DFT results

Calculations on the reaction BH3(g) + Cl* → BH2* + HCl(g) (exchange with a surface group; the two bonds swap partners) at a surface Ge atom next to Si on Cl-covered Si(001)-2×1 (2.36 nm² cell) with transition-state theory on HSE06-D3(BJ)//r2SCAN+rVV10 with a CCSD(T) cluster correction (remark: not checked against measurements) yield a log10 of the rate of crossing the barrier in s⁻¹ (from the gas at 1 Torr, per free site, 400 °C) of -11.1, a log10 of the rate of crossing the barrier in s⁻¹ (from the gas at 1 Torr, per free site, 600 °C) of -7.9, a log10 of the rate of crossing the barrier in s⁻¹ (from the gas at 1 Torr, per free site, 800 °C) of -5.8 and a log10 of the rate of crossing the barrier in s⁻¹ (from the gas at 1 Torr, per free site, 1000 °C) of -4.4.